DFT results

With rev-vdW-DF2, we obtain for the band of the scissor of NH2 bonded to N and Ru (one mode per cell) at the reacting site after the step O-Ru(EtCp)* + N2H4 → O-Ru(NHNH2)* + EtCpH (earlier: Ru(EtCp)(dmpd) binds at O-H and loses dmpd as Hdmpd; dmpd = 2,4-dimethylpentadienyl) on α-cristobalite SiO2(101) with 4.9 single silanols per nm² (1.6 nm² cell) (remark: not checked against measurements; the product may have lower forms) an IR intensity per cell with the field normal to the surface of 2.3 km/mol.